First-principles data

At the HSE06 level, a stack of monoclinic HfO2(010) between TiN(001) electrodes with 3.7 more O per nm² (IF1) (remark: one small model of the interface; this method failed its lab check) shows an electron Schottky barrier height at the metal/oxide interface of 1.96 eV.
According to HSE06, a stack of monoclinic HfO2(010) between W(110) electrodes (interface 1) (remark: one small model of the interface; this method failed its lab check) has an electron Schottky barrier height at the metal/oxide interface of 1.43 eV.
According to PBEsol, a-HfO2 sandwiched between two Ru(0001) electrodes (IF1) (remark: one small model of the interface; the same calculation in HSE06 failed its lab check) has an electron Schottky barrier height at the metal/oxide interface of 1.60 eV.